formula; case; method; remark; net Ni growth per cycle (100 °C) [atoms/nm²]; net Si growth per cycle (100 °C) [atoms/nm²]
thermal ALD of NiSi₂ on Si-terminated NiSi₂(111) using NiCp2 followed by SiH₃N(CH₃)₂; doses: 10 Pa for 2 s then 100 Pa for 10 s, with 5 s purges; a mean-field microkinetic model on optB88-vdW//rev-vdW-DF2 (worse than guessing on published processes); "this model missed its lab check; growth from the precursor alone may be false; the model has no sink for the precursor's carbon, so any that stays limits growth; self-limited growth, off the film's composition"; 1.9; 2.3
thermal ALD of NiSi on Ni/Si-terminated NiSi(111) using NiCl₂ and then SiH₃CH₃; doses: 10 Pa for 2 s then 100 Pa for 10 s, with 5 s purges; a mean-field microkinetic model on r²SCAN+rVV10//rev-vdW-DF2 (worse than guessing on published processes); "this model missed its lab check; growth from the precursor alone may be false; saturation is unsure, as dense layers rebuild the surface; no growth of NiSi, with solid NiCl2 favoured; that may be false, as this functional puts deposition too far uphill"; 0.00; 0.00